the first transition state in the aqueous cleavage of the Ge-Si bond of GeH2-Si on an edge of a ten-atom cage cut from silicon and capped with H, as on a (100) face, with Si elsewhere (a cluster model of SiGe) by F⁻ (3 further explicit waters, etchant at 1 mol/L, direct path with no adduct; at this point: Ge-F forms, Ge-O forms and Ge-Si breaks) was studied in B3LYP-D4/C-PCM, where its internuclear distance of the scissile Ge–Si bond to the leaving group equals 4.143 Å and its magnitude of the unstable-mode frequency equals 55 cm-1.
Within B3LYP-D4/C-PCM, the first transition state in the aqueous cleavage of the Ge-Si bond of GeH(OH)2-SiH3 (a cluster model of SiGe) by water (helped by NH3) (3 further explicit waters, etchant at 1 mol/L, associative path; at this point: Ge-O forms and H transfer) is found to have an internuclear distance of the scissile Ge–Si bond to the leaving group of 2.390 Å, a magnitude of the unstable-mode frequency of 927 cm-1, a forming Ge–O bond distance of 2.196 Å and an angle between the forming bond and the leaving-group bond of 83 deg.